First-principles data

| Compound | Case | Method | Remark | Initial-state O 1s binding-energy shift (relative to its element's mean in the defect-free film) [eV] | Initial-state O 1s binding-energy shift (relative to the same atom without the defect) [eV] |
|---|---|---|---|---|---|
| amorphous mixed oxide of indium, gallium and zinc in the atomic proportions 10:1:1 | O atom (bonded to 3 In; 3.19 Å from the defect) at an O vacancy holding one H (charge +1; as H on metal; the missing O was bonded to 3 In and 1 Zn; nearest metals In at 2.1 Å, In at 2.2 Å, Zn at 2.4 Å, In at 2.8 Å and In at 3.4 Å) | DFT-r2SCAN | not checked against measurements; a learned potential made the glass; without the cell's charged background, about 0.2 eV higher per unit of positive charge; with the core hole its sign may differ | 0.18 | 0.19 |